Y₄Cu₂AuSb₈ (space group I4̄2m) | r2SCAN+rVV10 | average volume per atom: 24 A^3/atom
K2CeCu2S4 (space group C2/m) | r2SCAN | average volume per atom: 23 A^3/atom